DFT results

Within DD-PBE0, N on O's site in amorphous InGaZnO4 of low density (5.53 g/cm³) (Fermi level at the conduction band minimum, against ½N2 and ½O2) (remark: a learned potential made the glass; not checked against measurements, and a related check on crystals missed; a single hole may be bound too weakly) is found to have a site-to-site standard deviation of the formation energy in charge state 0 of 0.20 eV.